{"formula": "amorphous InGaZnO₄", "case": "O atom (bonded to 2 Ga and 1 Zn; 3.66 Å from the defect) at interstitial H (charge -1; as a hydroxyl; nearest metals Zn at 2.4 Å, Ga at 2.5 Å, Ga at 2.7 Å, Zn at 2.9 Å and Zn at 2.9 Å)", "xc": "r2SCAN", "remark": "not checked against measurements; a learned potential made the glass; it may ionize in a larger cell; metals trap two of the electrons, and in HSE06 such forms are almost never as stable as charge +1; without the cell's charged background, about 0.2 eV higher per unit of positive charge; with the core hole its sign may differ", "initial-state O 1s binding-energy shift (relative to its element's mean in the defect-free film) [eV]": 0.27, "initial-state O 1s binding-energy shift (relative to the same atom without the defect) [eV]": 0.01}
{"formula": "amorphous SiO₂ surface with an OH density of 4.1 nm⁻²", "case": "reaction O-[C4H12NSi]* + HfCl4 → O-HfCl3* + [C4H12NSi]Cl at a full inhibitor layer of bis(dimethylamino)dimethylsilane (bound by SiMe2(NMe2)2 + H* → SiC4H12N* + C2H7N; 2.1 per nm²), less one molecule per cell,, simulation cell cross-section 1.45 nm²", "xc": "r²SCAN+rVV10", "remark": "not checked against measurements; one patch of a glass that a learned potential made; the reference layer relaxed to a lower form; the slab has a lower form", "transition-state energy (relative to the separated reactants) [eV]": 0.68, "activation barrier (from the adsorbed state) [eV]": 1.84, "reaction energy (from the separated reactants to the adsorbed products) [eV]": -0.24, "reaction energy (from the separated reactants to the separated products) [eV]": 0.00}